{"compound": "amorphous HfO2 with 6.7 OH/nm²", "system": "reaction O-H* + HfCp2Cl2 → O-Hf(C5H5)Cl2* + CpH (HfCp2Cl2 = dichlorobis(cyclopentadienyl)hafnium) at a full inhibitor layer of aniline (bound by aniline + OH* → C6H6N* + H2O; 4.2 per nm²), surface cell area 1.19 nm²", "method": "HSE06-D3(BJ)//r2SCAN+rVV10", "remark": "not checked against measurements; from a constrained structure, not a true saddle; one patch of a glass that a learned potential made", "transition-state energy (relative to the separated reactants) [eV]": 5.07, "activation barrier (from the adsorbed state) [eV]": 5.86, "shift of the transition-state energy by the inhibitor (inhibited less uninhibited surface, each at its best site) [eV]": 5.90}
{"compound": "clean tungsten (110) surface", "system": "reaction Hf(OiPr)4 → Hf(OiPr)3* + OiPr* (Hf(OiPr)4 = tetraisopropoxohafnium) at a full inhibitor layer of acetic acid (bound by AcOH → C2H3O2* + ½ H2; 7.4 per nm²), surface cell area 1.48 nm²", "method": "optB88-vdW//r2SCAN+rVV10", "remark": "not checked against measurements; from a constrained structure, not a true saddle", "transition-state energy (relative to the separated reactants) [eV]": 7.73, "activation barrier (from the adsorbed state) [eV]": 8.89, "shift of the transition-state energy by the inhibitor (inhibited less uninhibited surface, each at its best site) [eV]": 10.78}
{"compound": "amorphous SiO2 with 4.1 OH/nm²", "system": "reaction O-H* + MoO2Cl2 → O-MoO2Cl* + HCl at a full inhibitor layer of methanesulfonic acid (bound by MeSO3H + OH* → CH3SO3* + H2O; 3.4 per nm²), surface cell area 1.45 nm²", "method": "HSE06-D3(BJ)//r2SCAN+rVV10", "remark": "not checked against measurements; one patch of a glass that a learned potential made; the slab has a lower form", "transition-state energy (relative to the separated reactants) [eV]": 1.48, "activation barrier (from the adsorbed state) [eV]": 2.19, "reaction energy (from the separated reactants to the adsorbed products) [eV]": 0.26, "reaction energy (from the separated reactants to the separated products) [eV]": 0.62}
{"compound": "amorphous Al2O3 with 7.2 OH per nm²", "system": "reaction Mo(cht)(CO)3 → Mo(cht)(CO)2* + CO (Mo(cht)(CO)3 = tricarbonyl(cycloheptatriene)molybdenum) at a full inhibitor layer of aniline (bound by aniline + OH* → C6H6N* + H2O; 4.5 per nm²), less one molecule per cell,, 1.11 nm² cell", "method": "ωB97M-V//r2SCAN+rVV10", "remark": "not checked against measurements; from a constrained structure, not a true saddle; one patch of a glass that a learned potential made; the slab has a lower form", "transition-state energy (relative to the separated reactants) [eV]": 3.77, "activation barrier (from the adsorbed state) [eV]": 4.55, "shift of the transition-state energy by the inhibitor (inhibited less uninhibited surface, each at its best site) [eV]": 3.59}
{"compound": "clean ruthenium (0001) surface", "system": "reaction [C2H2N3]H* + HfCp(NMe2)3 → [C2H2N3]Hf(C5H5)(NMe2)2* + HNMe2 (HfCp(NMe2)3 = (cyclopentadienyl)tris(dimethylamido)hafnium) at a full inhibitor layer of 1,2,4-triazole (bound by triazole → C2H3N3*; 3.8 per nm²), surface cell area 1.57 nm²", "method": "optB88-vdW//r2SCAN+rVV10", "remark": "not checked against measurements", "transition-state energy (relative to the separated reactants) [eV]": 0.67, "activation barrier (from the adsorbed state) [eV]": 1.76, "reaction energy (from the separated reactants to the adsorbed products) [eV]": -0.09, "reaction energy (from the separated reactants to the separated products) [eV]": 0.42}
{"compound": "amorphous Si3N4 with 4.3 NH2 and 4.3 NH per nm²", "system": "reaction [C4H7O2]* + Mo(CO)6 → [C4H7O2]Mo(CO)5* + CO at a full inhibitor layer of butanoic acid (bound by nPrCOOH + NH2* → C4H7O2* + NH3; 4.3 per nm²), less one molecule per cell,, 1.16 nm² cell", "method": "optB88-vdW//r2SCAN+rVV10", "remark": "not checked against measurements; its edge-sharing tetrahedra may be unusually reactive; one patch of a glass that a learned potential made; the slab has a lower form", "transition-state energy (relative to the separated reactants) [eV]": 0.51, "activation barrier (from the adsorbed state) [eV]": 1.33, "reaction energy (from the separated reactants to the adsorbed products) [eV]": 0.17, "reaction energy (from the separated reactants to the separated products) [eV]": 0.34}
{"compound": "TiN (100), bare", "system": "reaction Mo(NtBu)2(NMe2)2 → Mo(NtBu)2(NMe2)* + NMe2* (Mo(NtBu)2(NMe2)2 = bis(tert-butylimido)bis(dimethylamido)molybdenum) at a full inhibitor layer of butanethiol (bound by BuSH → C4H9S* + ½ H2; 5.6 per nm²), surface cell area 1.78 nm²", "method": "r2SCAN+rVV10", "remark": "not checked against measurements; a surface atom is drawn up, over an unknown barrier; from a constrained structure, not a true saddle; its electronic state is in doubt; the reference layer relaxed to a lower form", "transition-state energy (relative to the separated reactants) [eV]": 5.29, "activation barrier (from the adsorbed state) [eV]": 5.87, "shift of the transition-state energy by the inhibitor (inhibited less uninhibited surface, each at its best site) [eV]": 8.31}